crystal & system & theory & remark & result \\
\hline
uncovered In$_{0.5}$Ga$_{0.5}$As (110) crystal face & etch step *GaCl2 + HCl(g) → *GaCl2-Cl + H (on 1 As), where Cl is shared with Ga (HCl splitting its H-Cl bond; once the site has reacted with 2 HCl), A$_{cell}$ = 1.46 nm² & r2SCAN+rVV10 & the alloy is an ordered stand-in; the reference surface relaxed to a lower form; the site starts with other ligands than the equation's & length of the new Ga-Cl bond in the product 2.35 Å \\
the reactant complex of the gas-phase reaction Ru(acac)2(CO) + SiH3NHSiH3 → RuH(N(SiH3)2)(acac)2(CO) & singlet; second reactant: a molecular model of an imide bridge; surface modeled: silicon nitride; acac: acetylacetonate & ωB97X-D3(BJ) & - & entropy at 298 K and 1 bar relative to the separated reactants -199.1 J/(mol K); total Hirshfeld charge on the first reactant's atoms -0.09 e \\